Calculated properties

At the r²SCAN level, the Cd₃Hf₅O₁₃(40-41) surface [R-3] shows a specific surface energy of 0.9 J/m².
At the r²SCAN level, the PdPtCdBi(010) surface [Cmcm] shows a specific surface energy of 0.6 J/m².